DFT results

Q: What does ωB97X-D3(BJ) give for the protonolysis reaction WCl<sub>5</sub> + HN(CH<sub>3</sub>)<sub>2</sub> → W(N(CH<sub>3</sub>)<sub>2</sub>)Cl<sub>4</sub> + HCl in the gas phase?
A: The entropy change of the reaction at 298 K and 1 bar is -12.4 J/(mol K) and the zero-point energy correction to the reaction enthalpy is -12.2 kJ mol⁻¹.

Q: What does ωB97X-D3(BJ) give for the gas-phase insertion InCl3 + SiH2 → In(SiH2Cl)Cl2?
A: The entropy change of the reaction at 298 K and 1 bar is -138.6 J/(mol K) and the zero-point energy correction to the reaction enthalpy is 16.5 kJ mol⁻¹.

Q: What does ωB97X-D3(BJ) give for the gas-phase reaction HCl + Si(O)(OSiH3)2 → SiCl(OH)(OSiH3)2 (second reactant: a molecular model of a silanone, which is an Si=O; surface modeled: silica)?
A: The entropy change of the reaction at 298 K and 1 bar is -129.3 J/(mol K) and the zero-point energy correction to the reaction enthalpy is 14.6 kJ mol⁻¹.

Task: estimate the ωB97X-D3(BJ) result for the gas-phase ligand exchange WH2Cp2 + AlCl3 → WHCp2Cl + AlHCl2.
Answer: entropy change of the reaction at 298 K and 1 bar 8.9 J/(mol K) and zero-point energy correction to the reaction enthalpy -1.7 kJ mol⁻¹

Q: What does ωB97X-D3(BJ) give for the gas-phase ligand exchange MoO2Br2 + Si2H6 → MoH(O)2Br + SiH3SiH2Br?
A: The entropy change of the reaction at 298 K and 1 bar is 25.1 J/(mol K) and the zero-point energy correction to the reaction enthalpy is 0.1 kJ mol⁻¹.

Task: estimate the ωB97X-D3(BJ) result for the gas-phase abstraction SiH(N(CH3)2)3 + H → Si(N(CH3)2)3 + H2.
Answer: entropy change of the reaction at 298 K and 1 bar 45.5 J/(mol K) and zero-point energy correction to the reaction enthalpy 0.9 kJ mol⁻¹

Task: estimate the ωB97X-D3(BJ) result for the gas-phase protolysis Pt(MeCp)(CH3)3 + CH3OH → Pt(CH3O)(MeCp)(CH3)2 + CH4.
Answer: entropy change of the reaction at 298 K and 1 bar -43.5 J/(mol K) and zero-point energy correction to the reaction enthalpy -2.6 kJ mol⁻¹

Task: estimate the ωB97X-D3(BJ) result for the gas-phase reaction CH3C(O)OH + Si(NH2)4 → NH3 + Si(NH2)3(OC(O)(CH3)) (second reactant: a molecular model of an amino group; surface modeled: silicon nitride).
Answer: entropy change of the reaction at 298 K and 1 bar -8.9 J/(mol K) and zero-point energy correction to the reaction enthalpy -4.7 kJ mol⁻¹

Task: estimate the ωB97X-D3(BJ) result for the gas-phase reaction Hf(CH3O)(MeCp)2(CH3) + C6H5OH → Hf(OC6H5)(CH3O)(MeCp)(CH3) + MeCpH (second reactant: a molecular model of a phenolic hydroxyl; surface modeled: an oxidised carbon mask, or a resist; MeCpH: 1-methylcyclopentadiene).
Answer: entropy change of the reaction at 298 K and 1 bar 35.1 J/(mol K) and zero-point energy correction to the reaction enthalpy -8.4 kJ mol⁻¹

Task: estimate the ωB97X-D3(BJ) result for GaF<sub>3</sub> + AlH<sub>3</sub> → GaHF<sub>2</sub> + AlH<sub>2</sub>F (gas-phase ligand exchange).
Answer: entropy change of the reaction at 298 K and 1 bar 19.0 J/(mol K) and zero-point energy correction to the reaction enthalpy 3.8 kJ mol⁻¹

Q: What does ωB97X-D3(BJ) give for gas-phase abstraction from RuOF<sub>4</sub> by SiCl<sub>3</sub> to form RuOF<sub>3</sub> and SiCl<sub>3</sub>F?
A: The entropy change of the reaction at 298 K and 1 bar is 24.5 J/(mol K) and the zero-point energy correction to the reaction enthalpy is -1.8 kJ mol⁻¹.

Q: What does ωB97X-D3(BJ) give for the gas-phase abstraction Ru(C2H5)Cp(CO)2 + CH3 → Ru(CH3CH)Cp(CO)2 + CH4?
A: The entropy change of the reaction at 298 K and 1 bar is 4.8 J/(mol K) and the zero-point energy correction to the reaction enthalpy is 1.9 kJ mol⁻¹.